DFT results

compound  system  method  remark  E_HOMO − E_vac of the slab after the reaction step with any gaseous product removed [eV]  E_LUMO − E_vac of the slab after reaction, with any gaseous byproduct removed [eV]  difference in surface-normal dipole per cell, reacted surface without any gaseous product minus the step's starting surface (positive towards the vacuum) [e Å]
OH-functionalized amorphous SiO₂ (4.1 groups/nm²)  reaction O-H* + (O)2Zr(NEtMe)2* → (O)3Zr(NEtMe)* + HNEtMe (later ligand exchange; following O-H* + Zr(NEtMe)4 → O-Zr(NEtMe)3* + HNEtMe and then O-H* + O-Zr(NEtMe)3* → (O)2Zr(NEtMe)2* + HNEtMe; the grafted Zr is bonded to two O of the surface), simulation box cross-sectional area: 1.45 nm2  r2SCAN+rVV10  may be largely strain; one patch of a glass that a learned potential made  -5.87  -1.77  0.07